Simulation summary

r²SCAN gives Ba2Cu4GaGe3 (P-4m2, No. 115) a lightness (L*) of 76, a CIELAB red-green coordinate a* of 4, a b* of 19 and a chroma (C*ab) of 19. r²SCAN gives NiRh2B2 (C2/c) a lightness (L*) of 78, a CIELAB red-green coordinate a* of -2, a b* of 7 and a chroma (C*ab) of 7. r²SCAN predicts that CaLa2Ir (R-3m, No. 166) has a lightness (L*) of 69, a CIELAB red-green coordinate a* of 11, a b* of 13 and a chroma (C*ab) of 17. r²SCAN predicts that Pu5Ir3 (I4/mcm, No. 140) has a lightness (L*) of 80, a CIELAB red-green coordinate a* of 1, a b* of 4 and a chroma (C*ab) of 4. r²SCAN predicts that Mg2Au4Sn (C2/m, No. 12) has a lightness (L*) of 91, a CIELAB red-green coordinate a* of -1, a b* of 1 and a chroma (C*ab) of 1. r²SCAN gives Mg2AuAl (P63/mmc) a lightness (L*) of 82, a CIELAB red-green coordinate a* of -1, a b* of 0.00 and a chroma (C*ab) of 1. r²SCAN predicts that YbIrGe (Pnma) has a lightness (L*) of 72, a CIELAB red-green coordinate a* of 3, a b* of 2 and a chroma (C*ab) of 4. r²SCAN gives YScPd (Pnma, No. 62) a lightness (L*) of 75, a CIELAB red-green coordinate a* of 2, a b* of 7 and a chroma (C*ab) of 7. r²SCAN gives Fe5Ni4 (I4/mmm, No. 139) a lightness (L*) of 84, a CIELAB red-green coordinate a* of 0.00, a b* of 3 and a chroma (C*ab) of 3. r²SCAN predicts that AgAuZn2 (Cm, No. 8) has a lightness (L*) of 87, a CIELAB red-green coordinate a* of 1, a b* of 5 and a chroma (C*ab) of 5. r²SCAN predicts that Ti3Ni4Ga (P4/mmm, No. 123) has a lightness (L*) of 74, a CIELAB red-green coordinate a* of -2, a b* of -4 and a chroma (C*ab) of 4. r²SCAN predicts that Sc4ZnGaO (Cmcm) has a lightness (L*) of 76, a CIELAB red-green coordinate a* of 2, a b* of 2 and a chroma (C*ab) of 3. r²SCAN gives LaVB4 (P6/mmm, No. 191) a lightness (L*) of 83, a CIELAB red-green coordinate a* of -2, a b* of 8 and a chroma (C*ab) of 8. r²SCAN predicts that CuInSeS (R3m, No. 160) has a lightness (L*) of 56, a CIELAB red-green coordinate a* of 1, a b* of -3 and a chroma (C*ab) of 3. r²SCAN predicts that La2Rh4ZnGa3 (P-4m2, No. 115) has a lightness (L*) of 80, a CIELAB red-green coordinate a* of -3, a b* of 1 and a chroma (C*ab) of 4. r²SCAN gives SrAuAl2 (Cmcm, No. 63) a lightness (L*) of 75, a CIELAB red-green coordinate a* of 0.00, a b* of -2 and a chroma (C*ab) of 2. r²SCAN predicts that CaY2CBi (P4/mmm) has a lightness (L*) of 63, a CIELAB red-green coordinate a* of 2, a b* of -6 and a chroma (C*ab) of 6. r²SCAN gives Ir6Sn5B2 (P-62m, No. 189) a lightness (L*) of 73, a CIELAB red-green coordinate a* of -1, a b* of 2 and a chroma (C*ab) of 2. r²SCAN predicts that Ta5Nb3 (P4/mmm) has a lightness (L*) of 71, a CIELAB red-green coordinate a* of 5, a b* of -4 and a chroma (C*ab) of 7. r²SCAN gives D03 LaMg3 a lightness (L*) of 85, a CIELAB red-green coordinate a* of -5, a b* of -1 and a chroma (C*ab) of 5. r²SCAN predicts that MgZrRhGa (F-43m, No. 216) has a lightness (L*) of 74, a CIELAB red-green coordinate a* of -1, a b* of 3 and a chroma (C*ab) of 3. r²SCAN gives Ti4AlSi7 (I-4m2, No. 119) a lightness (L*) of 78, a CIELAB red-green coordinate a* of 0.00, a b* of 2 and a chroma (C*ab) of 2. r²SCAN predicts that Sr2Mg2Pd (C2/c, No. 15) has a lightness (L*) of 84, a CIELAB red-green coordinate a* of 0.00, a b* of 10 and a chroma (C*ab) of 10. r²SCAN gives La8Zn2Sn (C2/m) a lightness (L*) of 84, a CIELAB red-green coordinate a* of 0.00, a b* of 2 and a chroma (C*ab) of 2.